Calculated properties

ZrNb3Zn8 [P3m1, No. 156] by DFT (r2SCAN) => log moment slope with log volume 1.15, hydrostatic bulk modulus 141 GPa